Al3 Mg1 O1 (No. 221) by DFT-r2SCAN → near-Fermi-level density of states (DOS, window half-width ≈ 0.2 eV) 0.788 states/eV per atom